Simulation summary

compound  symmetry  system  functional  remark  result
ordered W0.5Mo0.5N  P3m1  -  AM05  -  DOS near E_F (about ±0.4 eV) 0.375 states/eV per atom
Ti3S5Se  -  two-dimensional crystal  RPBE  -  DOS near E_F (about ±0.4 eV) 0.190 states/eV per atom
WTaSe3Te  P3m1  -  r²SCAN  doubtful  DOS near E_F (about ±0.4 eV) 0.397 states/eV per atom
CoPd2Ni  Cmmm  -  r²SCAN  -  DOS near E_F (about ±0.4 eV) 0.983 states/eV per atom; spin polarization near the Fermi level -71.31 %; largest on-site spin moment 2.195 Bohr magnetons
ZrPtS2Se2  P3m1  neutral vacancy on the Se sublattice (next to 3 Pt), supercell size: 24 atoms  LDA  -  DOS near E_F (about ±0.4 eV) 0.282 states/eV per atom
B-phase VO2  -  -  revPBE  -  DOS near E_F (about ±0.4 eV) 0.393 states/eV per atom; spin polarization near the Fermi level 97.56 %; largest on-site spin moment 1.179 Bohr magnetons
LiPtF6  R-3  Ge incorporated on the Pt sublattice, 1-in-4 replacement  PBE  doubtful  DOS near E_F (about ±0.4 eV) 0.617 states/eV per atom
Ti3Ta3Al2C4  P3m1  -  PBE  -  DOS near E_F (about ±0.4 eV) 0.316 states/eV per atom